Calculated properties

| formula | space group | case | functional | result |
|---|---|---|---|---|
| tetragonal LuNi2B2C (lutetium nickel borocarbide) | I4/mmm | - | r2SCAN meta-GGA | Bader volume averaged over Lu sites 12.6 Å3; Bader volume averaged over Ni sites 11.6 Å3; Bader volume averaged over B sites 6.4 Å3; Bader volume averaged over C sites 13.7 Å3 |
| Sr2LuSbO6 | R-3 | 121Sb Mössbauer spectrum | r2SCAN meta-GGA | Sb isomer shift relative to InSb 8.52 mm/s; electric quadrupole interaction parameter eQV_zz for antimony -0.22 mm/s; electric field gradient V_zz at Sb 0.51 ×10²¹ V/m²; EFG asymmetry parameter η at the Sb site 0.00 |
| BaCa2Zn2Si2 | R-3m | - | r2SCAN meta-GGA | partial DOS of Ba 5d states at E_F per eV and Ba atom 1.09; partial DOS of Ca 3d states at E_F per eV and Ca atom 0.34; partial DOS of Zn 3d states at E_F per eV and Zn atom 0.009; partial DOS of Si 3p states at E_F per eV and Si atom 0.14 |
| tetragonal LaMnAgSi2 | I-4m2 | - | r2SCAN meta-GGA | absorption cross section per unit volume of a small sphere in water from 400 to 700 nm 13 μm²/μm³; absorption cross section per unit volume of a small sphere in water from 700 to 1350 nm 5.7 μm²/μm³ |
| monoclinic CuAs2O6 | C2/c | - | r2SCAN+U | 3d-projected electron count per Cu site in the occupied bands 9.1; centre of gravity of the occupied Cu 3d states with respect to the top of the valence band -3.30 eV; 4s-projected electron count per As site in the occupied bands 0.5; centre of gravity of the occupied As 4s states with respect to the top of the valence band -9.65 eV; 4p-projected electron count per As site in the occupied bands 1.2; centre of gravity of the occupied As 4p states with respect to the top of the valence band -5.68 eV |
| monoclinic Y5Os4Si14 | P21/c | - | r2SCAN meta-GGA | mean Bader effective charge Q_B of Y 1.72 e; mean Bader effective charge Q_B of Os -1.69 e; mean Bader effective charge Q_B of Si -0.13 e |
| orthorhombic SrIn | Pmma | - | r2SCAN meta-GGA | mean atomic volume 33 A^3/atom |
| cubic K3AsS3 (potassium thioarsenite) | P213 | - | r2SCAN+rVV10 | B/G 1.94; v_l 3.74 km/s; shear wave velocity 2.07 km/s; average acoustic velocity 2.30 km/s; Debye temperature 224 K; κ_min 0.47 W/m-K |
| monoclinic Ba6Sc2Al4O15 | P2/c | - | r2SCAN meta-GGA | B/G 1.69; v_l 6.07 km/s; shear wave velocity 3.49 km/s; average acoustic velocity 3.88 km/s; Debye temperature 469 K; κ_min 1.2 W/m-K |
| tetragonal YRhSn3 | I4mm | - | r2SCAN meta-GGA | g(E_F) 0.31 per eV per atom |
| monoclinic Cd2Sn2Sb3P | C2 | - | r2SCAN+rVV10 | mean atomic volume 32 A^3/atom |
| tetragonal BaMgAgGe2 | I-4m2 | - | r2SCAN meta-GGA | mean Bader effective charge Q_B of Ba 1.24 e; mean Bader effective charge Q_B of Mg 1.51 e; mean Bader effective charge Q_B of Ag -0.44 e; mean Bader effective charge Q_B of Ge -1.16 e |
| Ni3ZnSi2 | P6/mmm | - | r2SCAN meta-GGA | bare conduction-electron plasma energy E_p 5.37 eV; minimum principal-axis bare plasma energy ħω_p,min 3.30 eV; lowest plasmon energy ħω_pl 3.44 eV; photon-energy span of the clear window above the plasmon 0.00 eV; plasmonic quality factor −ε_1/ε_2 at 633 nm 0.46; absorptance averaged over the solar spectrum in the opaque limit 39 % |
| orthorhombic CaRh2Al8 | Pbam | - | r2SCAN meta-GGA | (ρλ)_max (worst transport axis) 111 ×10⁻¹⁶ Ω m² |
| Ti2NbNi2Zn2 | R-3m | - | r2SCAN meta-GGA | ε_2 at 0.5 eV excluding the intraband (Drude) term 87; ε_2 at 0.75 eV excluding the intraband (Drude) term 68; ε_2 at 1 eV excluding the intraband (Drude) term 38; ε_2 at 1.25 eV excluding the intraband (Drude) term 34; ε_2 at 1.5 eV excluding the intraband (Drude) term 28; ε_2 at 2 eV excluding the intraband (Drude) term 20 |
| monoclinic YI4 | C2/m | - | r2SCAN+rVV10 | E_above_hull 71 meV per atom; cohesive energy 3.26 eV/atom; volumetric mass density 3.98 g/cm³; formation enthalpy with spin-orbit coupling -1.213 eV/atom |